Simulation summary

Within binary-encounter-Bethe (BEB) theory on Hartree-Fock orbitals with an ωB97M-V threshold, gaseous GaH(OMe) (name: hydrido(methoxo)gallium) (remark: not checked against measurements) is found to have an electron-impact total ionization cross section (TICS) at 70 eV of 7.75 Å², an electron-impact total ionization cross section (TICS) at 100 eV of 7.67 Å², an electron-impact total ionization cross section (TICS) at 200 eV of 6.35 Å², an electron-impact total ionization cross section (TICS) at 500 eV of 3.97 Å² and an electron-impact total ionization cross section (TICS) at 1000 eV of 2.51 Å².

H at an interstitial site in amorphous In-Ga-Zn oxide (In:Ga:Zn = 4:1:1 at. ratio) (sample #3, 174 atoms) was studied in HSE06 + transition-state theory with r2SCAN prefactors (remark: a learned potential made the glass; the activation energy is too high, to judge by measurements), where its activation energy of diffusion for the defect in the +1 charge state, 100–400 °C equals 1.35 eV and its Arrhenius pre-exponential of the diffusivity as log10(D_0 in cm²/s), q = +1, T = 100–400 °C equals -1.1.

The reaction O-H* + Hf(MeCp)2Me(OMe) → O-Hf(MeCp)2Me* + MeOH (Hf(MeCp)2Me(OMe) = methoxo(methyl)bis(methylcyclopentadienyl)hafnium) at a full inhibitor layer of acetic acid (bound by AcOH + OH* → C2H3O2* + H2O; 6.7 per nm²), less one molecule per cell, on amorphous HfO2 with 6.7×10¹⁴ OH/cm² (1.19 nm² of surface per supercell) was studied in r2SCAN+rVV10 (remark: a surface atom is drawn up, over an unknown barrier; an unconfirmed saddle; one patch of a glass that a learned potential made), where its Bader partial charge on the reacting H atom in the transition-state structure equals 0.62 e and its Bader partial charge on the reacting Hf atom in the transition-state structure equals 2.30 e.

The reaction N-H* + PH2(tBu) → N-PH2* + isobutane (PH2(tBu) = (tert-butyl)phosphine) on a-Si3N4 with 4.3 NH2/nm² and 4.3 NH/nm² (1.16 nm² of surface per supercell) was studied in r2SCAN+rVV10 (remark: not checked against measurements; its edge-sharing tetrahedra may be unusually reactive; one patch of a glass that a learned potential made; the slab has a lower form), where its energy change of reaction from isolated reactants to adsorbed products equals -0.48 eV, its overall reaction energy, separated reactants to separated products equals -0.15 eV, its annealed-surface reaction energy, separated reactants to separated products equals -0.31 eV and its gaseous product desorption energy equals 0.33 eV.